DFT results

| Formula | Symmetry | System | Theory | Remark | Result |
|---|---|---|---|---|---|
| the reaction TiCl4* + SiI3* → TiCl3* + SiClI3* on Si-terminated C49-TiSi2(021) (axes a < c < b) | - | - | harmonic transition-state theory on RPBE//rev-vdW-DF2 | the surface itself rearranges; an adsorbate has partly split; close to its periodic image, so may depend on the cell's size; DFT didn't follow the whole path | log10 of the forward rate constant in s⁻¹ (200 °C, per site at unit coverages) 4.1; log10 of the forward rate constant in s⁻¹ (300 °C, per site at unit coverages) 5.4; log10 of the forward rate constant in s⁻¹ (400 °C, per site at unit coverages) 6.4 |
| amorphous indium-gallium oxide (1:1 In:Ga) | - | In atom (bonded to 6 O; to 5 O without the defect; 2.97 Å from the defect) at an O vacancy holding two H (charge +2; as one H on metal and a hydroxyl; the missing O was bonded to 1 In and 2 Ga; nearest metals In at 2.0 Å, Ga at 2.2 Å, Ga at 2.2 Å, Ga at 3.2 Å and In at 3.3 Å) | DFT (r2SCAN) | such values missed their lab check, which had only other elements; a learned potential made the glass; the structure isn't a minimum in HSE06 | quadrupole coupling C_Q of ¹¹⁵In -314 MHz; field-gradient asymmetry η 0.63 |
| the reaction CH3C(CH)CH2* → CH2C(CH)CH2* + H* on Al/Rh-terminated RhAl(110) | - | - | rev-vdW-DF2 | - | C-H distance in the transition state (breaking bond) 1.84 Å; magnitude of the transition state's imaginary frequency (rigid slab) 349 cm-1; net Bader charge on the adsorbate in the transition state -1.05 e; zero-point correction to the forward barrier -0.19 eV |
| polar orthorhombic (Pca21) Hf0.5Zr0.5O2 with Ca on 3.12% of the cation sites and compensating vacancies on 1.56% of the O sites | - | (001) film, 0% epitaxial strain, one Zr16Hf15CaO63 SQS supercell | r2SCAN+rVV10 | - | density 7.988 g/cm³; effective polar phonon frequency 304 cm-1 |
| aqueous half-reaction [VF4(H2O)2]⁻ + e⁻ ⇌ [VF4(H2O)2]²⁻ | - | - | r2SCAN-D4/SMD//B3LYP-D4 with 12 explicit outer waters | the method's mean absolute error on like measurements is 0.30 V | standard reduction potential vs SHE -1.16 V |
| bare Si(100) p(2×2) surface with tilted dimers | - | C atom (bonded to 2 H and O, and to Si of the surface) of intact adsorbed HCHO, adsorption density 0.85 nm⁻² | r2SCAN on r2SCAN+rVV10 geometries | - | Bader charge of C (ground state) -0.20 e; Bader charge of C (with the core hole, counting its charge) -0.81 e; adsorbate's gain of Bader electrons with the core hole (which overstates the charge transfer) 0.38 |
| gaseous W(tBu)F5 | - | name: (tert-butyl)pentafluorotungsten | binary-encounter-Bethe (BEB) theory on Hartree-Fock orbitals with an ωB97M-V threshold | not checked against measurements; Hartree-Fock's electronic state may differ from DFT's | total electron-impact ionization cross section at 100 eV 17.3 Å²; total electron-impact ionization cross section at 200 eV 15.2 Å²; total electron-impact ionization cross section at 500 eV 9.65 Å²; total electron-impact ionization cross section at 1000 eV 6.06 Å² |
| gas-phase reaction TiF(NH3)⁻ → Ti(NH3) + F⁻ | - | - | ωB97M-V//ωB97X-D3(BJ) | not checked against measurements | dissociation energy at 0 K 3.21 eV |
| Al0.67Sc0.33N, layered hexagonal, buckling suppressed by constraint, Ga dopant on 8.33% of cation sites | - | pinned to the wurtzite polymorph's (0001) surface mesh, biaxial in-plane strain of +3%, cation disorder from a single Al28Sc16Ga4N48 SQS | DFT (r2SCAN) | not checked against measurements | energy relative to the wurtzite film 93.4 meV per formula unit |
| amorphous Ga-Zn oxide (Ga:Zn = 1:2) | - | H atom (neighbours Zn at 1.61 Å (which has 3 O), Zn at 1.68 Å (3 O); nearest O at 2.61 and 2.89 Å) at an O vacancy holding one H (charge 0; as H on metal; the missing O was bonded to 1 Ga and 3 Zn; nearest metals Ga at 2.0 Å, Zn at 2.0 Å, Zn at 2.3 Å, Zn at 2.6 Å and Ga at 3.5 Å) | HSE06 on r2SCAN geometries | not checked against measurements; a learned potential made the glass; this form is never the stable one in HSE06 | isotropic ¹H hyperfine coupling 21.8 MHz; principal ¹H hyperfine value (smallest in size) 15.7 MHz; principal ¹H hyperfine value (middle in size) 16.5 MHz; principal ¹H hyperfine value (largest in size) 33.3 MHz |
| the aqueous equilibrium [Zn(C2H4NO2)(H2O)4]⁺ + C2H4NO2⁻ ⇌ [Zn(C2H4NO2)2(H2O)2] + 2 H2O | - | ligand, in any protonation state: glycinate | r2SCAN-D4/SMD//B3LYP-D4 with no outer waters | the same calculation in ωB97M-V/SMD missed its lab check; the method's mean absolute error on like measurements is 8.8 log units | log10 of the binding constant at 25 °C 11.0 |
| single Ir adatom on Ir(110)-(1×2), with missing rows | - | - | RPBE | the same calculation in r2SCAN+rVV10 missed its lab check on metal adatoms | adsorption energy from the free atom (negative if bound) -5.829 eV |
| C on Si's site near the interface of SiO2 on the polar faces of 4H-SiC | - | 0.8 Å into the 4H-SiC from interface 1, the Si face, (0001), of 4H-SiC against SiO2, at a site bonded to 3 C + 1 O | TASK | one site in one model; shallow levels aren't counted; includes a wider rearrangement of the stack | stable charge with the Fermi level at the VBM of 4H-SiC 2 e; stable charge with the Fermi level at the CBM of 4H-SiC -2 e |
| In-Ga-Zn oxide (amorphous, 1:2:1 metal atomic ratio) | - | O atom (bonded to 3 Ga and 1 Zn at 1.87 to 2.15 Å), pristine structure from quench run 3 | r2SCAN with semicore states | such values missed their lab check; a learned potential made the glass | quadrupole coupling C_Q of ¹⁷O 3.56 MHz |
| gallium arsenide (GaAs) | - | Sn_Ga, q = +1, defect density 1×10²⁰ cm⁻³, without phonon-carrier scattering | PBEsol (partly with r2SCAN force constants) + T-matrix and Boltzmann transport | the same calculation in r2SCAN missed its lab check on dopants that give free carriers | lattice thermal conductivity at 300 K (with only the defect's mass change) 30.3 W/(m K) |
| initially bare wurtzite ZnO(10-10) after replacing 4.5 O per nm² by 2 Br apiece | - | reaction O(surface) + Br2(g) → 2 Br(surface) + 1/2 O2(g), A = 1.34 nm² per surface cell | HSE06//r2SCAN+rVV10 | not checked against measurements; a rebuilt layer, which a real surface needn't reach | mean reaction energy (from zero up to this coverage) -0.75 eV |
| 4H-silicon carbide | #186 | V_C-Cl_C, at two h-type C lattice sites, spin moment 1 μB in the 0 charge state and 0 μB in the -1 charge state | DD-r2SCAN | - | transition level above valence band (0/-1) 3.01 eV; transition level below conduction band (0/-1) 0.50 eV |
| anatase TiO2 with 2 Lu for Ti and 1 O vacancy in 12 formula units | - | lowest arrangement found, stress-free, space group P1, the ideal anatase cell's axes a ≤ b, single domain at 0 K and fixed strain | r2SCAN+rVV10 with PBEsol's Born charges and ε∞ | this method missed its lab check | lowest principal static permittivity 20.6; middle principal static permittivity 34.5; highest principal static permittivity 49.0 |
| α-quartz SiO2 | P3221 | Al on Si's site next to Al on Si's site, charge -1, spin 1/2, about C1 symmetry, nucleus: Si with 4 O at 1.58 to 1.62 Å, 3.47 Å from the atom with the most spin | hybrid DFT (HSE06) | the isotropic part lacks core polarization | principal ²⁹Si hyperfine value (smallest in size) 0.06 MHz; principal ²⁹Si hyperfine value (middle in size) 1.05 MHz; principal ²⁹Si hyperfine value (largest in size) 1.09 MHz |
| amorphous HfO2 MIM capacitor with W(110) electrodes | - | model's only W atom bonded to nine W and one O in the electrode in a stack | PBEsol on r2SCAN geometries | atoms' shifts narrowly missed their lab check; one small model of the interface; the stack has a lower, rebuilt form | initial-state W 4f binding-energy shift (relative to the mean line inside the electrode) -0.05 eV |
| wurtzite ZnO with Be on 25% of the cation sites | - | (0001) film at +2% biaxial strain, one quasi-random Zn36Be12O48 cell | DFT (r2SCAN) | the same calculation in r2SCAN+rVV10 missed its lab check | optical permittivity perpendicular to c 3.88; optical permittivity along c 3.91 |
| monoclinic zirconia | - | Mg_Zr, minimum-energy configuration at every charge state | DD-r2SCAN | not checked against measurements | relaxation volume (charge -2, Fermi level at the valence band top) 2.4 Å³; relaxation volume (charge -2, Fermi level at the conduction band bottom) 1.8 Å³; slope of the formation energy with tensile biaxial strain in the (001) plane (charge -2, Fermi level at the valence band top) -51 meV/%; slope of the formation energy with tensile strain under uniaxial stress along [100] (charge -2, Fermi level at the valence band top) -87 meV/% |
| amorphous form of In2O3 | - | O atom (bonded to 4 In; 3.70 Å from the defect) at interstitial H (charge +1; as a hydroxyl; nearest metals In at 2.6 Å, In at 2.6 Å, In at 2.9 Å, In at 3.0 Å and In at 3.2 Å) | DFT (r2SCAN) | such values missed their lab check; a learned potential made the glass | quadrupole coupling C_Q of ¹⁷O 2.60 MHz; field-gradient asymmetry η 0.36 |
| gas-phase dissociative ionization e⁻ + ZnMe(NMe2) → ZnMe + NMe2⁺ + 2 e⁻ | - | - | ωB97M-V//ωB97X-D3(BJ) | not checked against measurements; unsure, as CCSD(T) disagrees; a ground state's spin is unsure; the ion is taken intact, though it has a lower isomer | thermochemical threshold energy at 0 K 11.77 eV |
| single gas-phase pair of neutral N and Pt atoms | - | most stable electronic state found, E = 0 for the dissociated atoms | scalar-relativistic LDA | not checked against measurements; lacks spin-orbit coupling, which matters here | interaction energy (1.4 Å apart) -2.872 eV; interaction energy (1.5 Å apart) -4.921 eV |
| elementary step CH2NC* + * → CHNC* + H* on Co(0001) | - | - | optB88-vdW//rev-vdW-DF2 | not checked against measurements | reaction energy (each species adsorbed separately) 0.11 eV |
| Ti-doped polar orthorhombic ZrO2 (Pca2₁) with Ti on 25% of cation sites | - | 0 GPa, one Zr24Ti8O64 quasirandom supercell, spatially uniform +P to −P switching, cross-plane oxygen motion through Pbcm | DFT (PBEsol) | the same calculation in r2SCAN+rVV10 missed its lab check; real films switch at far lower fields | intrinsic coercive field from the path's steepest slope (forward) 11.5 MV/cm; intrinsic coercive field from the path's steepest slope (backward) 11.8 MV/cm |
| gaseous BCl2(NHtBu) | - | name: (tert-butylamino)dichloroborane | binary-encounter-Bethe (BEB) theory on Hartree-Fock orbitals with an ωB97M-V threshold | not checked against measurements | peak total electron-impact ionization cross section 19.8 Å²; electron energy at the peak of the ionization cross section 76 eV |
| W((CH3)3CN)(ads) on W(110) | - | - | rev-vdW-DF2 | this method missed its lab check; a bond is so stretched that an adsorbate may be little more than its pieces; a ligand is bound by another atom than usual | formation energy (against W(s), CH4(g), NH3(g) and H2(g)) 2.02 eV |
| surface step H2* + I* → HI* + H* over Al/Sc-terminated Al3Sc(111) | - | - | optB88-vdW//rev-vdW-DF2 | the same calculation in rev-vdW-DF2 missed its lab check; a lower path, on which other bonds change too, may exist | activation barrier from the separately adsorbed reactants 1.60 eV |
| amorphous TiO2 with 4.1 OH per nm² | - | reaction [C4H9S]* + Ru(EtCp)2 → EtCp* + [C4H9S]Ru(EtCp) (Ru(EtCp)2 = bis(ethylcyclopentadienyl)ruthenium) at a full inhibitor layer of butanethiol (bound by BuSH + OH* → C4H9S* + H2O; 2.7 per nm²), 1.46 nm² cell | r2SCAN+rVV10 | not checked against measurements; one patch of a glass that a learned potential made; the separated products may be too high | reaction energy (from the separated reactants to the separated products) 1.64 eV |
| a-InGaZnO4 (low density, 4.75 g/cc) | - | Zn atom (bonded to 4 O at 1.89 to 2.14 Å), pristine structure from quench run 8 | LAK on r2SCAN geometries | such values missed their lab check; a learned potential made the glass | quadrupole coupling C_Q of ⁶⁷Zn 31.0 MHz |